Calculated properties

Q: What does r²SCAN give for tetragonal Tm₂Mn₃Ge₅ (space group P4/mnc, #128)?
A: The bulk modulus is 81 GPa.

Task: estimate the r2SCAN+rVV10 result for rhombohedral GeP₂Se₆ (space group R3, #146).
Answer: bulk modulus 24 GPa

Q: What does r²SCAN give for ScZr5N6 (space group C2/m)?
A: The bulk modulus is 256 GPa.

Q: What does r²SCAN give for tetragonal RuNbO₄ (space group I4₁md, #109)?
A: The bulk modulus is 249 GPa.